crystal & space group & case & functional & near-Fermi-level density of states (DOS, window half-width ≈ 0.4 eV) [states/eV per atom] \\
\hline
monoclinic TaZr$_2$C$_2$ & C2/c & V$_{C}^{0}$ defect, 30 atoms per supercell & HSE06 & 0.328 \\
monoclinic GeSi$_{11}$C$_2$ & Cm & V$_{Si}^{0}$ defect (site 11 of 11), 28 atoms per supercell & r2SCAN & 0.134 \\
trigonal BiCuAuIn & P3m1 & V$_{Cu}^{0}$ defect, 36 atoms per supercell & r2SCAN-L & 0.394 \\
Ta12SbAs17P6 & Cm & - & HSE06 & 0.089 \\
orthorhombic Mo$_{10}$B$_5$C & F222 & large pair separation & OFR2 & 0.550 \\
orthorhombic In$_3$Pd$_{13}$ & Amm2 & V$_{Pd}^{0}$ defect (site 5 of 7), 32 atoms per supercell & HSE06 & 0.456 \\
monoclinic BiLa$_6$Se$_5$ & C2/m & S$_{Se}$ defect (site 1 of 3), 1/15 substitution & HSE06 & 0.440 \\
tetragonal Cu$_3$SbSe$_4$ & I-42m & Te$_{Sb}$ defect, 1/4 substitution & LDA & 0.399 \\